transition-state theory on optB88-vdW//r2SCAN+rVV10 (no better than guessing on published processes) predicts that the initial uptake of MoCl5 after the inhibitor butanal (100 Pa; a layer with a one-molecule gap in each cell wherever it stays) on bare Ru(0001) vs. a-SiO2 (4.1 OH/nm²) (precursor partial pressure 10 Pa) (remark: r2SCAN+rVV10 missed its lab check on sticking probabilities; first steps on ideal surfaces, not a film's selectivity; one patch of a glass that a learned potential made; the slab has a lower form; this approach missed its lab check on selectivity; uptake on Ru(0001) may be too high; uptake on SiO2 may be too low) has a base-10 logarithm of the uptake rate on Ru(0001) relative to SiO2 at 250 °C of 0.0, a base-10 logarithm of the uptake rate on Ru(0001) relative to SiO2 at 400 °C of 0.4 and a base-10 logarithm of the uptake rate on Ru(0001) relative to SiO2 at 550 °C of 1.0.